DFT results

r²SCAN predicts that NaNdO2 (space group I41/amd) has a volume of 15.4 Å³/atom.

r²SCAN gives trigonal OsPd₁₁Au₄Sn₁₆ (space group P3̄m1, no. 164) a volume of 20.6 Å³/atom.